{"formula": "WSe₂", "case": "Se primary knock-on atom (PKA), 2H polytype, 3 W bonds, 150-atom cell, 0 K, lattice relaxed with r2SCAN+rVV10, recoil direction [0.8 -1 0.2 -0.14], 60° from a bond, straight path passing 1.5 Å from the Se atom 3.0 Å ahead, single trajectory, initial kinetic energy 15.7 eV", "xc": "HSE06 on r²SCAN geometries", "remark": "not checked against measurements; may be off, as a trajectory didn't conserve energy well", "max. PE over trajectory frames (perfect lattice taken as zero) [eV]": 12.38}